DFT results

r²SCAN + spin-orbit coupling predicts that holes in Li7Ge2 (lithium germanide) [Cmmm] (remark: The undoped crystal's own electrons and holes change the coefficient by 10 μV/K or more up to 10²¹ per cm³ at 300 K, up to 10²¹ at 600 K and up to 10²¹ at 900 K, and the second set's often at heavier doping and lower temperature too. Those values, of which some even have their sign reversed, hang on the overlap, and on giving electrons and holes the same relaxation time. r2SCAN can close a real gap. HSE06 gives these bands no gap) has a thermopower at 900 K for a doping level of 1e+18 cm⁻³ of -11 μV K⁻¹, a thermopower at 900 K for a doping level of 1e+19 cm⁻³ of -11 μV K⁻¹, a thermopower at 900 K for a doping level of 1e+20 cm⁻³ of -11 μV K⁻¹ and a thermopower at 900 K for a doping level of 1e+21 cm⁻³ of -7 μV K⁻¹.

r²SCAN+rVV10 and r²SCAN predicts that Ag2CdSiTe3Se [Cm] (remark: signs depend on the cell's orientation) has a piezoelectric strain coefficient d31 of -2.8 pC/N, a piezoelectric strain coefficient d32 of 3.1 pC/N, a piezoelectric strain coefficient d33 of -0.9 pC/N and a piezoelectric strain coefficient d35 of 0.6 pC/N.

r²SCAN+rVV10 predicts that MgSc2Te4 [Fd-3m] has a formation energy of -1.32 eV/atom.

DFT (r2SCAN) predicts that InPS4 [I-4] has a vibrational free energy F_vib at T = 50 K of 46 meV per atom, a vibrational free energy F_vib at T = 100 K of 42 meV per atom, a vibrational free energy F_vib at T = 200 K of 26 meV per atom, a vibrational free energy F_vib at T = 298 K of 1 meV per atom, a vibrational free energy F_vib at T = 600 K of -117 meV per atom and a vibrational free energy F_vib at T = 1000 K of -331 meV per atom.

r²SCAN+rVV10 and r²SCAN gives Mg5Te4S [P3m1] (remark: signs depend on the cell's orientation) a piezoelectric coefficient e15 of 0.12 C/m2, a piezoelectric coefficient e22 of -0.07 C/m2, a piezoelectric coefficient e31 of 0.14 C/m2 and a piezoelectric coefficient e33 of -0.41 C/m2.

HSE06 + spin-orbit coupling predicts that holes in MgCd3Te4 (magnesium cadmium telluride) [I-42m] has a thermopower at 600 K for a doping level of 1e+18 cm⁻³ of 580 μV K⁻¹, a thermopower at 600 K for a doping level of 1e+19 cm⁻³ of 383 μV K⁻¹, a thermopower at 600 K for a doping level of 1e+20 cm⁻³ of 196 μV K⁻¹ and a thermopower at 600 K for a doping level of 1e+21 cm⁻³ of 68 μV K⁻¹.

DFT (r2SCAN) gives Gd2Mo3O12 (gadolinium molybdate) [Pba2] an avg. on-site spring constant k of Gd of 201 N/m, an avg. on-site spring constant k of Mo of 986 N/m and an avg. on-site spring constant k of O of 256 N/m.

r²SCAN + spin-orbit coupling gives electron transport in AgIn3Sb2Te2 [P-4m2] (remark: The undoped crystal's own electrons and holes change the coefficient by 10 μV/K or more up to 10¹⁸ per cm³ at 600 K and up to 10¹⁹ at 900 K, and the second set's often at heavier doping and lower temperature too. Those values hang on the gap, and on giving electrons and holes the same relaxation time. r2SCAN usually makes a gap too narrow. HSE06 gives these bands a gap of 0.27 eV) a peak thermoelectric power factor per relaxation time at 600 K for a thermopower magnitude of 100 μV/K or more of 9.1 ×10¹⁰ W/(m K² s).

DFT (r2SCAN) predicts that ZrTi2N (zirconium titanium nitride) [Cmmm] has an electrical resistivity at 300 K of 20.0 uOhm cm.

DFT (r2SCAN) predicts that L12 TiPd3 has an avg. on-site spring constant k of Ti of 91 N/m and an avg. on-site spring constant k of Pd of 153 N/m.

r²SCAN and r²SCAN+rVV10 predicts that Rb2PdI2Br4 [I4/mmm] has an ε(0) of 24.8.

HSE06 + spin-orbit coupling predicts that electron transport in SrSn3Se4 (strontium tin selenide) [Pm] has a thermopower at 900 K for a doping level of 1e+18 cm⁻³ of -526 μV K⁻¹, a thermopower at 900 K for a doping level of 1e+19 cm⁻³ of -410 μV K⁻¹, a thermopower at 900 K for a doping level of 1e+20 cm⁻³ of -222 μV K⁻¹ and a thermopower at 900 K for a doping level of 1e+21 cm⁻³ of -91 μV K⁻¹.

r²SCAN + spin-orbit coupling predicts that electron transport in La3RhO6 (lanthanum rhodium oxide) [R-3] (remark: The electrons are so heavy that they may hop rather than move in bands, which the calculation assumes) has a thermopower at 300 K for a doping level of 1e+18 cm⁻³ of -788 μV K⁻¹, a thermopower at 300 K for a doping level of 1e+19 cm⁻³ of -589 μV K⁻¹, a thermopower at 300 K for a doping level of 1e+20 cm⁻³ of -391 μV K⁻¹ and a thermopower at 300 K for a doping level of 1e+21 cm⁻³ of -191 μV K⁻¹.

r²SCAN + spin-orbit coupling predicts that electron transport in HgCd2Te3 (mercury cadmium telluride) [Cc] (remark: The undoped crystal's own electrons and holes change the coefficient by 10 μV/K or more up to 10¹⁸ per cm³ at 900 K, and the second set's often at heavier doping and lower temperature too. Those values hang on the gap, and on giving electrons and holes the same relaxation time. r2SCAN usually makes a gap too narrow. HSE06 gives these bands a gap of 0.72 eV) has a thermopower at 300 K for a doping level of 1e+18 cm⁻³ of -131 μV K⁻¹ and a thermopower at 300 K for a doping level of 1e+19 cm⁻³ of -44 μV K⁻¹.

r²SCAN and r²SCAN+rVV10 predicts that LaPSe4 [P2_1/m] (remark: has imaginary modes) has an electronic dielectric constant of 6.00, a refractive index of 2.45, a birefringence magnitude of 0.340, a reflectivity below the band gap of 0.176, an αel of 25.7 Å³ per formula unit and a largest ωLO among the polar modes of 483 cm-1.

r²SCAN + spin-orbit coupling predicts that USb2O6 [C2/m] (remark: The undoped crystal's own electrons and holes change the coefficient by 10 μV/K or more up to 10¹⁸ per cm³ at 900 K, and the second set's often at heavier doping and lower temperature too. Those values hang on the gap, and on giving electrons and holes the same relaxation time. r2SCAN usually makes a gap too narrow. HSE06 gives these bands a gap of 2.43 eV) has a S (undoped, τ ∝ 1/DOS, 900 K) of 658 μV K⁻¹.